First-principles data

DFT (PBEsol) run on amorphous SiO2 with 4.1 OH per nm², band of the symmetric Si-C stretch of CH3 bonded to Si (mixed with the motion of the slab's own bonds; one mode per cell) at the reacting site after the step O-H* + SiMe3(OEt) → O-SiMe3* + EtOH, 1.5 nm² cell (remark: not checked against measurements; one small patch, and a learned potential made the glass; the product may have lower forms; less sure, as it couples to atoms that were held; rough, from few k-points) finished: IR band intensity per simulation cell (sum over both field directions parallel to the surface) = 11 km/mol
DFT (PBEsol) run on clean 2×1-reconstructed Si(001) surface, band of the bend of SiH bonded to two Si and Sn (the lower in wavenumber of 2 such; one mode per cell) at the reacting site after the step SiH4(g) → SiH3* + H* (at the two atoms of one dimer (bare Si and bare Sn)), slab model with a cell area of 2.4 nm² (remark: not checked against measurements; the product may have lower forms; rough, from few k-points) finished: IR band intensity per simulation cell (sum over both field directions parallel to the surface) = 130 km/mol